Simulation summary

1. Ba2MnUO6 [Fm-3m], (100) surface, ending in half a plane of Ba2O2 over MnUO4, from the bulk band edges: hybrid DFT (HSE06) electron affinity χ 1.01 eV
2. TiSn2O6 [P42/mnm], (101) surface, ending in O over Ti, from the bulk band edges: hybrid DFT (HSE06) electron affinity χ 5.07 eV
3. (20-1)-oriented ordered SnTe0.5Se1.5 surface [No. 6], outermost layer Se, subsurface Sn and Te, from the bulk band edges: hybrid DFT (HSE06) electron affinity χ 5.10 eV
4. (110)-oriented chalcopyrite In0.5Ga0.5P surface, outermost layer P, subsurface InGa, from the bulk band edges: hybrid DFT (HSE06) electron affinity χ 3.69 eV
5. (11-1)-oriented monoclinic HfMo2O8 surface [No. 15], outermost layer 2 O, subsurface O, from the bulk band edges: DFT (r2SCAN) electron affinity χ 5.32 eV
6. BaRe2O8·H2O [P-1], (001) surface, ending in O over O, O and Re, from the bulk band edges: DFT (r2SCAN) electron affinity χ 3.27 eV
7. (103)-oriented stannite Cu2MnSnSe4 surface [No. 121], outermost layer Cu, subsurface Se and Sn, from the bulk band edges: DFT (r2SCAN) electron affinity χ 5.08 eV
8. Ce2NCl3 [Ibam], (110) surface, ending in half a plane of Cl over Cl, from the bulk band edges: hybrid DFT (HSE06) electron affinity χ 2.18 eV
9. (001)-oriented DyCuW2O8 surface [No. 2], outermost layer half a plane of Cu, subsurface O, from the bulk band edges: DFT (r2SCAN) (remark: 4f levels left out) electron affinity χ 4.84 eV
10. (100)-oriented ordered Ga0.5Al0.5P surface [No. 115], outermost layer AlP, subsurface GaP, from the bulk band edges: hybrid DFT (HSE06) electron affinity χ 3.62 eV
11. SrTiSi3O9 [P-6c2], (11-20) surface, ending in O over half a plane of Si2O6, Si and 2 O, from the bulk band edges: DFT (r2SCAN) electron affinity χ 6.01 eV
12. (0001)-oriented WMo2Se6 surface [No. 187], outermost layer Se, subsurface Mo, Se and Se, from the bulk band edges: hybrid DFT (HSE06) electron affinity χ 3.85 eV
13. (0001)-oriented SrMg2As2 surface [No. 164], outermost layer Mg, subsurface As, from the bulk band edges: hybrid DFT (HSE06) electron affinity χ 2.16 eV
14. (001)-oriented CoSi3P3 surface [No. 4], outermost layer Si, subsurface SiP, from the bulk band edges: DFT (r2SCAN) electron affinity χ 3.82 eV
15. (10-11)-oriented ordered Ga0.5Al1.5O3 surface [No. 148], outermost layer GaO, subsurface O, from the bulk band edges: DFT (r2SCAN) electron affinity χ 1.42 eV
16. (131)-oriented Ta3O7F surface [No. 65], outermost layer half a plane of OF, subsurface 2 O, from the bulk band edges: hybrid DFT (HSE06) electron affinity χ 5.84 eV